DFT results

According to PBE, Mo2SiGe3 in Pm (at 15 GPa) has a cell volume per atom of 14 Å³/atom.
At the PET-OMat-S (machine-learned potential) level, Ni4AuCuSn2 in #166 (-1.5% [11-20] uniaxial strain) shows a cell volume per atom of 14 Å³/atom.
According to rev-vdW-DF2, Sn7ZnO8 in Cm has a cell volume per atom of 17 Å³/atom.
At the PBE level, Zn2MoWO8 in I-4 shows a cell volume per atom of 14 Å³/atom.
At the PBE level, NbTaCSi in Pmm2 shows a cell volume per atom of 15 Å³/atom.
At the LDA level, Sc2AlN3 in #139 shows a cell volume per atom of 10 Å³/atom.
At the PET-MAD-S 1.6 (machine-learned potential) level, TaSiCSn in #25 (-1% [001] uniaxial strain) shows a cell volume per atom of 17 Å³/atom.
At the PBEsol level, Hf2Nb3 in #69 shows a cell volume per atom of 19 Å³/atom.